First-principles data

Within LDA on r²SCAN+rVV10 geometries, N in place of O at the 180° domain wall on (010) in polar orthorhombic (Pca21) HfO2 (with the tetragonal pattern kept and the polar layers in register, at +1% biaxial strain across the polar axis, charge -1, defect at (0.25, 0.75, 0.25) of the non-polar parent's cell, 3-fold O site, one defect per 53 Å² of wall, wall moving with oxygen staying in its cation tetrahedron) (remark: not checked against measurements; uncorrected for its images' field, which can attract the wall; may be far too low, as this method favours a form midway through the step) is found to have a barrier to the wall stepping through the defect in the more favorable direction of 0.009 eV and an E_a for the wall step through the defect, harder direction of 0.011 eV.